Crystal, Symmetry, System, Functional, Remark, Result
Si₆CGe₅, #6, -, GFN1-xTB (tight binding), -, average DOS within approximately ±0.4 eV of the Fermi level 0.120 states/eV per atom
MoTa₄Se₁₀, #8, "Nb atom occupying a Ta lattice site (Nb_Ta) (site 3 of 4), 1 in every 12 substituted", r²SCAN-L, -, average DOS within approximately ±0.4 eV of the Fermi level 0.549 states/eV per atom
Mg3PtGa3Ge2, P-62m, -, r2SCAN, -, average DOS within approximately ±0.4 eV of the Fermi level 0.192 states/eV per atom
CuSc₃, #71, "neutral Sc self-interstitial (Scᵢ), periodic cell with 36 atoms", PBEsol, -, average DOS within approximately ±0.4 eV of the Fermi level 1.245 states/eV per atom
TiTa4NbC6, Pmm2, "Sn substituting for Nb, 1 in 4", r2SCAN, -, average DOS within approximately ±0.4 eV of the Fermi level 0.301 states/eV per atom
Ni₃MnSe₄, #215, "As atom occupying a Se lattice site (As_Se), 1 in every 16 substituted", HSE06, "doubtful: the average over energy may be far from the value at the Fermi level itself, and can even change the other way", average DOS within approximately ±0.4 eV of the Fermi level 0.354 states/eV per atom
BaCa2Mg2Sn2, R-3m, "Pb substituting for Mg, 1 in 8", HSE06, -, average DOS within approximately ±0.4 eV of the Fermi level 0.214 states/eV per atom
Sr3Ag9In2, C2/m, "Al substituting for In, 1 in 4", PBEsol, -, average DOS within approximately ±0.4 eV of the Fermi level 0.423 states/eV per atom
BaB₂VO₆, #148, "Hg atom occupying a B lattice site (Hg_B), 1 in every 8 substituted", PBEsol, -, average DOS within approximately ±0.4 eV of the Fermi level 0.241 states/eV per atom; spin polarisation near the Fermi level 93.42 %; net spin magnetic moment per cell 3 Bohr magnetons; maximum spin magnetic moment on a single atom 0.913 Bohr magnetons
Ga₂V₂Nb, #12, "neutral Nb vacancy (Vac_Nb), periodic cell with 30 atoms", HISS, -, average DOS within approximately ±0.4 eV of the Fermi level 0.389 states/eV per atom
AgBaO₂, #123, "Ca atom occupying a Ba lattice site (Ca_Ba), x_Ca = 25%", PBEsol, -, average DOS within approximately ±0.4 eV of the Fermi level 0.196 states/eV per atom
AlTa₃C, #63, -, LDA, -, average DOS within approximately ±0.4 eV of the Fermi level 0.389 states/eV per atom
PdRhSc₂, #123, "Ni atom occupying a Pd lattice site (Ni_Pd), 1 in every 8 substituted", PBEsol, -, average DOS within approximately ±0.4 eV of the Fermi level 0.611 states/eV per atom
SnTi₃, #221, "Pt atom occupying a Sn lattice site (Pt_Sn), x_Pt = 11.1%", HSE06, -, average DOS within approximately ±0.4 eV of the Fermi level 0.870 states/eV per atom
Zn₃PdPt₂Zr₃, #157, -, r2SCAN, -, average DOS within approximately ±0.4 eV of the Fermi level 0.593 states/eV per atom
MoNbTa₆, #65, "neutral interstitial C (Cᵢ), periodic cell with 32 atoms", TM, -, average DOS within approximately ±0.4 eV of the Fermi level 1.082 states/eV per atom
ZnNiY₂, #225, "Cu atom occupying a Ni lattice site (Cu_Ni), x_Cu = 25%", HSE06, -, average DOS within approximately ±0.4 eV of the Fermi level 0.551 states/eV per atom
Sc7WSi16, P-1, close pair, HSE06, -, average DOS within approximately ±0.4 eV of the Fermi level 0.259 states/eV per atom
Y₆GeTe₃Se₂, #12, "Cl atom occupying a Te lattice site (Cl_Te) (site 1 of 2), 1 in every 9 substituted", N12, -, average DOS within approximately ±0.4 eV of the Fermi level 0.426 states/eV per atom
Zn₄AgLa₂Ge₃, #21, "Sn atom occupying a Ge lattice site (Sn_Ge) (4-fold site), 1 in every 9 substituted", optB88-vdW, -, average DOS within approximately ±0.4 eV of the Fermi level 0.312 states/eV per atom
ordered Hf₅Mo₀.₅W₀.₅Cu₂, #65, -, r2SCAN, -, average DOS within approximately ±0.4 eV of the Fermi level 0.924 states/eV per atom
CuAg₂Mg₄, #166, "neutral Ag vacancy (V_Ag), periodic cell with 28 atoms", r²SCAN+SOC, -, average DOS within approximately ±0.4 eV of the Fermi level 0.317 states/eV per atom
IrFeYSi₂, #119, "Mn atom occupying a Fe lattice site (Mn_Fe), 1 in every 5 substituted", PBEsol, -, average DOS within approximately ±0.4 eV of the Fermi level 0.551 states/eV per atom; spin polarisation near the Fermi level -7.29 %; net spin magnetic moment per cell 1.962 Bohr magnetons; maximum spin magnetic moment on a single atom 2.253 Bohr magnetons
CuSr, #62, -, r2SCAN, -, average DOS within approximately ±0.4 eV of the Fermi level 0.539 states/eV per atom
SrAu2AgZn2, P-3m1, "neutral Sr vacancy, 36-atom cell", PBEsol, doubtful, average DOS within approximately ±0.4 eV of the Fermi level 0.369 states/eV per atom
Ir₃Ge, #140, -, LDA, -, average DOS within approximately ±0.4 eV of the Fermi level 0.650 states/eV per atom
RuV₃Zr₂, #194, -, SG4, -, average DOS within approximately ±0.4 eV of the Fermi level 1.052 states/eV per atom
Sn₄AgIr₃Sr₂, #115, -, r2SCAN, -, average DOS within approximately ±0.4 eV of the Fermi level 0.582 states/eV per atom
Sn₃Pd₂IrLa₃, #189, "neutral Sn self-interstitial (Snᵢ), periodic cell with 27 atoms", r²SCAN+SOC, -, average DOS within approximately ±0.4 eV of the Fermi level 0.330 states/eV per atom
MoNbS₂Se₂, #187, "neutral Mo vacancy (V_Mo), periodic cell with 24 atoms", rev-vdW-DF2, -, average DOS within approximately ±0.4 eV of the Fermi level 0.701 states/eV per atom
ScTe, #194, "B atom occupying a Te lattice site (B_Te) (site 2 of 2), 1 in every 16 substituted", r²SCAN+SOC, -, average DOS within approximately ±0.4 eV of the Fermi level 0.613 states/eV per atom
2H-NbSe₂, -, "P atom occupying a Se lattice site (P_Se), 1 in every 36 substituted", r2SCAN, "doubtful: the cells may differ in a second way, such as a distortion that only some of them made, so their differences needn't come from the stated change", average DOS within approximately ±0.4 eV of the Fermi level 0.571 states/eV per atom